Crystal  Case  Method  Remark  Result
bare 4H-SiC(11-20)  C atom (bonded to 2 H, C and S) of intact adsorbed EtSH, coverage 0.93 per nm²  r2SCAN+rVV10  at best metastable, as a reacted form is lower  bond length d(C-H) 1.09 angstrom; d(C–C) 1.51 angstrom; bond length d(C-S) 1.84 angstrom; perpendicular height above the outermost heavy atom of the adsorbate-free substrate 3.0 angstrom
non-crystalline HfO2 carrying 6.7 OH per nm² of surface  C atom (in a molecule with no bond to the surface; bonded to H, C and S; one of 2 alike) of intact adsorbed thiophene, adsorbate coverage of 0.84 per nm²  r2SCAN+rVV10  one small patch, and a learned potential made the glass  bond length d(C-H) 1.08 angstrom; d(C–C) 1.37 angstrom; bond length d(C-S) 1.71 angstrom; perpendicular height above the outermost heavy atom of the adsorbate-free substrate -0.8 angstrom
non-crystalline Al2O3 carrying 7.2 OH per nm² of surface  C atom (in C2H6In; bonded to 3 H and In; C-In 2.14 Å) of the adsorbed product of the step O-H* + InMe3 → O-InMe2* + CH4, adsorbate coverage of 0.90 per nm²  r2SCAN+rVV10  one small patch, and a learned potential made the glass; the surface is metastable, as it has a lower form; the product may have lower forms  bond length d(C-H) 1.09 angstrom; perpendicular height above the outermost heavy atom of the adsorbate-free substrate 0.2 angstrom
NH2/H-terminated AlN(10-10) (one NH2 on each top-layer Al, one H on each top-layer N)  C atom (bonded to 3 H and Ga; C-Ga 1.98 Å) of intact adsorbed GaMe3, adsorbate coverage of 1.08 per nm²  r2SCAN+rVV10  -  bond length d(C-H) 1.09 angstrom; perpendicular height above the outermost heavy atom of the adsorbate-free substrate 3.2 angstrom